When Ba2Sr3CdO6 [Pmm2, orthorhombic] is calculated with SevenNet-l3i5 (machine-learned potential) (remark: doubtful: the cell and its end members may not have kept one structure), the excess enthalpy over a mechanical mixture of Pmmm Sr5CdO6 and Pmmm Ba5CdO6 is 20.95 meV/atom.
When Ba4SrCdO6 [Pmmm, orthorhombic] is calculated with PBE+D3 (remark: doubtful: the cell and its end members may not have kept one structure), the excess enthalpy over a mechanical mixture of Pmmm Sr5CdO6 and Pmmm Ba5CdO6 is 7.338 meV/atom.